Simulation summary

r²SCAN+rVV10 with HSE06 band edges predicts that Ir(111) on Al2O3(0001) (corundum structure) has an electron barrier of 6.07 eV.
r²SCAN+rVV10 with HSE06 band edges predicts that rhombohedral BiI₃(0001) covered by TiSi₂(010) (Fddd) (remark: this method failed a lab check: a barrier's change between two metals on one substrate) has an electron barrier of -0.0277 eV and a hole barrier of 2.03 eV.
r²SCAN+rVV10 predicts that tetragonal InGaP₂(001) [zincblende (100)]/Ruddlesden-Popper Ca₃Ti₂O₇(100) has a work of separation of 1.24 J/m², a shortest distance across of 1.90 Å and an interface dipole of 2.53 eV.
r²SCAN+rVV10 with HSE06 band edges gives P63/mmc Ti(0001) on Fm-3m CaF2(111) (remark: this method failed a lab check: a barrier's change between two metals on one substrate) an electron barrier of 2.14 eV and a hole barrier of 7.36 eV.
r²SCAN+rVV10 gives Pa-3 PtP2(110) on F-43m GaN(110) a work of separation of 2.02 J/m², a shortest distance across of 1.67 Å and an interface dipole of 0.528 eV.
r²SCAN+rVV10 predicts that cubic LaMg(100)/fcc Au(111) has a work of separation of 3.38 J/m², a shortest distance across of 2.63 Å and a contact potential of -2.71 eV.
r²SCAN+rVV10 gives rutile RuO₂(100)/cubic ZrC(100) a work of separation of 1.70 J/m², a shortest distance across of 1.44 Å and a contact potential of 1.78 eV.
r2SCAN predicts that Ba2Ga3Ge [Fmmm] has a formation energy of -0.64 eV/atom.
r²SCAN+rVV10 with HSE06 band edges gives a film of orthorhombic BaI₂(101) on cubic CsF(110) a valence offset (film less substrate) of 2.27 eV and a conduction offset (film less substrate) of -1.18 eV.
r²SCAN+rVV10 predicts that cubic Si(110)/MoSi2-type OsAl₂(101) has a work of separation of 2.98 J/m², a shortest distance across of 2.32 Å and an interface dipole of 0.649 eV.
r²SCAN+rVV10 gives cubic Cu₃TaS₄(100)/cubic Cu₃NbSe₄(100) a shortest distance across of 2.37 Å.
HSE06 with r²SCAN's spin-orbit shift gives WSTe/PtTeSe bilayer (remark: unreliable, as it has next to no gap) a calculated lower sheet's gap of 1.13 eV and a calculated upper sheet's gap of 1.65 eV.
r²SCAN+rVV10 gives I4/mmm TiAl3(001) on Fm-3m TaN(100), fit 2 a work of separation of 2.77 J/m², a shortest distance across of 2.15 Å and a contact potential of 1.31 eV.
r²SCAN+rVV10 with HSE06 band edges gives F-43m ThNiSn(110) on P42/mnm ZnF2(110), fit 2 a valence offset (film less substrate) of 4.89 eV and a conduction offset (film less substrate) of -1.04 eV.
r²SCAN+rVV10 predicts that tetragonal Zr₅Te₄(100)/half-Heusler ThNiSn(110) has a shortest distance across of 2.51 Å and an interface dipole of 0.112 eV.
r²SCAN+rVV10 with HSE06 band edges gives a film of tetragonal Zn₃P₂(001) on orthorhombic BaTiO₃(100) a valence offset (film less substrate) of 3.00 eV and a conduction offset (film less substrate) of 0.652 eV.
an estimate of the branch point (r²SCAN) gives GaGeO3 [P-31m] a height of the branch point above the valence-band top of 2.34 eV.
r²SCAN+rVV10 predicts that face-centered cubic Ag(110)/perovskite CaSnO₃(100), fit 3 (remark: this method failed a lab check: work of separation) has a work of separation of 1.14 J/m².
r²SCAN+rVV10 with HSE06 band edges gives cubic BN(110) covered by cubic TiN(100) (remark: this method failed a lab check: a barrier's change between two metals on one substrate) an electron barrier of 1.73 eV and a hole barrier of 4.06 eV.
r²SCAN+rVV10 predicts that orthorhombic Sr₂Ge(100)/cubic ZnS(110), fit 2 has a work of separation of 1.10 J/m², a shortest distance across of 2.31 Å and an interface dipole of -2.39 eV.
r²SCAN+rVV10 gives single-layer Bi₂Te₃ contacted by HfN(100) a unrelaxed work of separation of 1.31 J/m², a spacing of 2.92 Å, a work function of the contact of 2.27 eV and a change of vacuum level on adding the sheet of 1.77 eV.
r²SCAN+rVV10 gives C40 NbGe₂(0001)/palmierite-type Ba₃P₂O₈(0001) a shortest distance across of 2.22 Å and an interface dipole of 3.02 eV.
r²SCAN+rVV10 with HSE06 band edges gives a film of tetragonal CaHI(001) on TiO₂(100) (P4₂/mnm) a valence offset (film less substrate) of 1.85 eV and a conduction offset (film less substrate) of 2.38 eV.
r²SCAN+rVV10 predicts that tetragonal ZnSnP₂(100)/orthorhombic BaTiO₃(100), fit 2 has a work of separation of 0.452 J/m², a shortest distance across of 1.66 Å and an interface dipole of 0.0491 eV.
r²SCAN+rVV10 predicts that I4/mmm TiH2(101) on P-1 HfZrO4(110) [baddeleyite (110)] (remark: this method failed a lab check: work of separation) has a work of separation of 1.30 J/m².
r²SCAN+rVV10 with HSE06 band edges gives the Al(111)–β-YF3-structured YF₃(010) interface an electron barrier of 2.96 eV.
r²SCAN+rVV10 predicts that hexagonal WSe₂(0001)/orthorhombic GeSe(100) has a work of separation of 0.383 J/m², a shortest distance across of 3.43 Å and an interface dipole of -0.0455 eV.
r²SCAN+rVV10 gives α-Al(100)/tetragonal ZnGeAs₂(100), fit 2 (remark: this method failed a lab check: work of separation) a work of separation of 1.24 J/m².
r²SCAN+rVV10 gives hexagonal Nd(0001)/zinc-blende BeTe(110) a shortest distance across of 2.86 Å and an interface dipole of -0.708 eV.
r²SCAN+rVV10 with HSE06 band edges gives a film of trigonal BaMg₂Sb₂(0001) on cubic GaAs(111)B a valence offset (film less substrate) of -0.545 eV and a conduction offset (film less substrate) of -0.685 eV.
r²SCAN+rVV10 gives cubic AlSb(111)B/hexagonal MoSe₂(0001) a work of separation of 0.404 J/m², a shortest distance across of 2.51 Å and an interface dipole of 0.357 eV.
r²SCAN+rVV10 with HSE06 band edges gives a film of rhombohedral KDyS₂(101̄4) on cubic BaSnO₃(110), fit 2 (remark: 4f levels left out) a valence offset (film less substrate) of 2.23 eV and a conduction offset (film less substrate) of 2.81 eV.